DFT results

vacuum-separated ZrO<sub>2</sub> (100) slab containing 4 cation planes and constructed from the non-centrosymmetric orthorhombic structure (space group Pca2_1), polar axis c, with 2 H2O taken up on each face per 26 Å² cell / LDA on r2SCAN+rVV10 geometries (remark: the same calculation in r2SCAN+rVV10 missed its lab check) / surface energy γ (mean of both faces, relative to the crystal and free H2O at 0 K) -0.47 J/m² / mean H<sub>2</sub>O uptake energy per molecule, relative to the adsorbate-free film (negative if downhill) -2.015 eV
a free-standing (101) film of 5 cation layers cut from tetragonal (P42/nmc) Hf0.5Zr0.5O2, indexed on a 3.6 × 3.6 × 5.2 Å cell, Hf and Zr in alternate planes, with 1 HF taken up on each face per 45 Å² cell / LDA on r2SCAN+rVV10 geometries (remark: not checked against measurements) / surface energy γ (mean of both faces, relative to the crystal and free HF at 0 K) 0.54 J/m² / energy with respect to the bulk monoclinic (P21/c) phase and isolated HF at 0 K 237.1 meV per cation / E<sub>rel</sub> of the parent crystal (reference: bulk monoclinic P21/c) 84.7 meV per cation / mean HF uptake energy per molecule, relative to the adsorbate-free film (negative if downhill) -2.539 eV
unsupported (101) nanosheet comprising 5 cationic layers of t-HfO<sub>2</sub> (P42/nmc), indexed on a 3.6 × 3.6 × 5.2 Å cell, with 1 × (O added as a peroxide) on each face per 45 Å² cell / one-shot HSE06 on r2SCAN+rVV10 orbitals and geometries (remark: not checked against measurements) / surface energy γ (mean of both faces, relative to the crystal and free O2 at 0 K) 1.19 J/m² / energy with respect to the bulk monoclinic (P21/c) phase and isolated O<sub>2</sub> at 0 K 488.4 meV per cation / E<sub>rel</sub> of the parent crystal (reference: bulk monoclinic P21/c) 155.5 meV per cation / E<sub>ads</sub> per O bound as peroxide (vs. bare film + O<sub>2</sub>, negative if favorable) -0.027 eV / ionisation energy change ΔIE from the bare film (bulk band-edge reference, two-face average) 0.60 eV
TiN (Fm-3m), (331) surface, unreconstructed, vicinal to N-ended (111), second lowest-energy edge termination in PBEsol at midway chemical potentials, whose least coordinated atom is N with 2 neighbours, with 0.33 more N atoms per period than the crystal and its terraces would have / PBEsol (remark: not checked against measurements; may include a rearrangement that the flat terrace's cell can't make) / surface energy γ (chemical potentials midway between the pure elements' limits) 5.44 J/m²
brookite TiO<sub>2</sub>(001) (Pbca, free-standing slab, 5 cation layers), indexed on a 9.2 × 5.4 × 5.1 Å cell, bare / r2SCAN+rVV10 (remark: not checked against measurements) / surface energy γ (mean of both faces) 1.41 J/m² / absolute value of the vacuum-level discontinuity across the film 0.00 eV
free-standing (110) film of 7 cation layers cut from zinc blende (F-43m) GaN, indexed on a 4.5 × 4.5 × 4.5 Å cell, bare / LDA on r2SCAN+rVV10 geometries (remark: not checked against measurements) / surface energy γ (mean of both faces) 2.12 J/m² / excess energy over wurtzite bulk (P63mc) 553.8 meV per cation / energy of the crystal that it was cut from relative to the bulk wurtzite (P63mc) phase 11.4 meV per cation / absolute value of the vacuum-level discontinuity across the film 0.00 eV